Crystal, Case, Theory, Remark, Result
reaction TaCp(CO)3* → TaCp(CO)2* + CO* on Si-terminated TaSi2(10-12), -, harmonic transition-state theory on RPBE//rev-vdW-DF2, "the surface itself rearranges; the barrier may be far too high, as the path may not begin at the reactant's lowest pose; an earlier saddle may be higher", log10 of the forward rate coefficient in s⁻¹ at 200 °C 8.2; log10 of the forward rate coefficient in s⁻¹ at 300 °C 9.1; log10 of the forward rate coefficient in s⁻¹ at 400 °C 9.8; log10 of the backward rate constant in site⁻¹ s⁻¹ at 300 °C and unit coverages 2.8
perovskite modification of BaSnO₃, "(001) film at +3% biaxial strain, space group Fmmm, pseudocubic axes a ≤ b", LDA, the same calculation in r2SCAN+rVV10 missed its lab check; its symmetry isn't settled; r2SCAN+rVV10 missed a lab check of how strain shifts anatase's soft mode, soft phonon frequency for polarization along a 125 cm^-1; soft-mode frequency along the b axis 120 cm^-1; soft-mode frequency (E ∥ c) 119 cm^-1